Computed values

We ran r2SCAN meta-GGA on an O atom (bonded to 3 In and 1 Ga; 2.88 Å from the defect) at an O vacancy holding one H (charge +1; as H on metal; the missing O was bonded to 3 In; nearest metals In at 2.0 Å, In at 2.1 Å, In at 2.5 Å, Ga at 3.2 Å and In at 3.5 Å) in amorphous oxide of In and Ga in the atomic ratio 1:1 (remark: not checked against measurements; a learned potential made the glass; without the cell's charged background, about 0.2 eV higher per unit of positive charge; with the core hole its sign may differ) and found that its O 1s XPS binding energy shift (initial-state approximation) referenced to the mean of all O sites in the defect-free film is 0.18 eV and its O 1s binding energy shift without final-state effects, relative to the same atom in the absence of the defect is 0.13 eV. When an O atom (bonded to 2 Ga and 1 Zn at 1.82 to 1.92 Å) in amorphous InGaZnO4 (a-InGaZnO4) (defect-free, quenched sample 8) is calculated with HSE06 on r²SCAN geometries (remark: such values missed their lab check; a learned potential made the glass), the oxygen-17 quadrupolar coupling C_Q is 5.06 MHz. When *MoHO2Cl → *MoO2Cl + *H over Mo(110) is calculated with harmonic transition-state theory on optB88-vdW//rev-vdW-DF2 (remark: the same calculation in rev-vdW-DF2 missed its lab check on barriers; the barrier may be too low, as DFT didn't follow the whole path), the log10(kf/s⁻¹) at 200 °C is 8.2, the log10(kf/s⁻¹) at 300 °C is 9.0, the log10(kf/s⁻¹) at 400 °C is 9.5 and the log10 of the reverse rate constant in s⁻¹ at 300 °C, per site at unit coverages is 7.2. We ran HSE06 hybrid DFT on the (C_i + B_Si) complex in diamond cubic elemental silicon (Fd-3m) (in its lowest form at each charge) and found that its (0/-) defect level above the top of the valence band is 1.11 eV, its shift per unit pressure of the (0/-1) defect level measured from the valence band edge, ET − EV is -11 meV/GPa and its shift per unit pressure of the (0/-1) trap depth measured from the conduction band edge, EC − ET is -6 meV/GPa. When a slab model of the orthorhombic Pbcn HfO2 (101) surface (free-standing, 8 cation layers) (indexed on a 4.9 × 5.7 × 5.2 Å cell, bare) is calculated with HSE06 on r²SCAN+rVV10 geometries (remark: not checked against measurements; the k-mesh can miss a band edge), the mean ionization potential (IP) of the top and bottom surfaces is 7.50 eV, the Eea averaged over the two sides is 2.09 eV and the calculated band gap (counting any surface states) is 5.41 eV. We ran r²SCAN+rVV10 on one Ne atom in amorphous SiO2 (at one cell's lowest site, centred 2.82 Å from the nearest atom of the undisturbed glass, closest contact Ne to O 2.84 Å, at rest) (remark: a learned potential made the glass) and found that its highest harmonic frequency of the guest (host atoms fixed) is 100 1/cm, its 2nd highest harmonic vibrational wavenumber of the guest in the rigid glass is 60 1/cm and its 3rd highest guest harmonic frequency in the frozen-host approximation is 40 1/cm. We ran harmonic transition-state theory on optB88-vdW//rev-vdW-DF2 on the reaction COOH* → CO* + OH* on Si-terminated hexagonal MoSi2(10-11) (remark: the same calculation in rev-vdW-DF2 missed its lab check on barriers; the surface itself rearranges) and found that its log10(kf/s⁻¹) at 200 °C is 3.9, its log10(kf/s⁻¹) at 300 °C is 5.5 and its log10(kf/s⁻¹) at 400 °C is 6.7. We ran rev-vdW-DF2 on *CH2CC → *CHCC + *H over Ru(10-15) (remark: this method missed its lab check) and found that its energy barrier for the surface reaction from the adsorbed initial state is 0.85 eV. We ran transition-state theory on rev-vdW-DF2//r²SCAN+rVV10 on the reaction [C4H10O3P]H* + Hf(OtBu)4 → [C4H10O3P]Hf(OtBu)3* + tBuOH (Hf(OtBu)4 = tetrakis(tert-butoxo)hafnium) at a full inhibitor layer of butylphosphonic acid (bound by BuPO3H2 → PC4H10O3* + ½ H2; 5.4 per nm²), less one molecule per cell, on bare (110) face of tungsten (1.48 nm² cell, gas at 10 Pa) (remark: not checked against measurements; a higher saddle may lie on the way; an inhibitor lifts off the surface, over an unknown barrier; an unconfirmed saddle; the reference layer relaxed to a lower form; with estimated vibrations) and found that its Arrhenius Ea of the reaction from the adsorbed state at 250 °C is 0.91 eV, its decadic logarithm of the rate coefficient in s⁻¹ for reaction out of the adsorbed state at 250 °C is 0.9 and its log10 of the reactive sticking coefficient at 250 °C is -14.4.